With PET-MAD-S 1.6 (machine-learned potential), we obtain for the (11-20) rhombohedral Al4C3 surface (5.0 Å thick layer) a γ_surf of 2.08 J/m2.